With r²SCAN, we obtain for Mg17Hg12 (I-43m) a volume of 21.2 A^3/atom. Calculations on the (100) surface of La6Zn2O6Te2Se3 (Imm2) with r²SCAN yield a surface energy γ of 0.95 J/m^2. With HSE06, we obtain for Sn(OH)F<sub>3</sub> (P2<sub>1</sub>/m) a computed direct band gap of 3.62 eV. Calculations on ordered Sn<sub>0.5</sub>Ge<sub>0.5</sub>F<sub>4</sub> (C2/m) with r²SCAN yield a magnetization M of 0.00 μ_B/atom.